{"formula": "Cr2Ru", "sg": "Fd-3m", "case": "at 3 GPa", "xc": "SCAN", "density of states within about 0.2 eV of the Fermi level [states/eV per atom]": 0.720}
{"formula": "MoMnAs", "sg": "P-43m", "case": "-0.75% uniaxial strain along [110]", "xc": "r2SCAN+SOC", "density of states within about 0.4 eV of the Fermi level [states/eV per atom]": 0.397}
{"formula": "Li7TaO6", "sg": "R3", "case": "+4.5% shear strain between [11-20] and [1-100]", "xc": "LMBJ", "calculated band gap [eV]": 6.30}
{"formula": "Ta2Ir5RuGe4", "sg": "I4/mmm", "case": "+1.6% biaxial strain in the (001) plane", "xc": "GGA-PBEsol", "volume [Å³ per atom]": 14.7}
{"formula": "Hg2SnSiP4", "sg": "I-4", "case": "on the lattice of Hg2GeSiP4", "xc": "GGA-PBEsol", "bulk modulus [GPa]": 100}
{"formula": "AgSe2O5", "sg": "C2/c", "case": "-4.5% biaxial strain in the (001) plane, other dimensions held", "xc": "r2SCAN+D3(BJ)", "mean distance to the nearest neighbour [Å]": 1.749, "shortest distance from Se to its first shell of neighbours [Å]": 1.674, "longest distance from Se to its first shell of neighbours [Å]": 1.830}
{"formula": "Cu3AgPb2S4Se2", "sg": "P1", "xc": "LDA", "density of states within about 0.4 eV of the Fermi level [states/eV per atom]": 0.616}
{"formula": "Cr5Fe3", "sg": "Cmmm", "xc": "PBEsol+SOC", "calculated band gap [eV]": 0.00}
{"formula": "CuCl2", "case": "sheet, +2.4% uniaxial strain in its plane, at right angles to a shortest lattice vector, other dimensions held", "xc": "GGA-PBEsol", "remark": "doubtful: a missing or small moment may come from starting with too little spin, or none", "density of states within about 0.2 eV of the Fermi level [states/eV per atom]": 1.053}
{"formula": "SrScAlSe4", "sg": "P4/nbm", "xc": "r²SCAN", "remark": "doubtful", "mean electron mass [electron masses]": 1.46}
{"formula": "SnGe3Se3Te", "sg": "Amm2", "case": "+2% biaxial strain in the (100) plane, other dimensions held", "xc": "r²SCAN", "onset of strong absorption (10 per μm) [eV]": 1.058, "reflectance at 589 nm [%]": 63.24, "refractive index at 589 nm": 4.683, "extinction coefficient at 589 nm": 4.320, "refractive index at 193 nm": 1.010, "extinction coefficient at 193 nm": 1.983}
{"formula": "Na2La2SbCl5", "sg": "I4/mmm", "xc": "PET-OMat-S+D3(BJ) (machine-learned potential)", "energy of formation [eV per atom]": -1.91}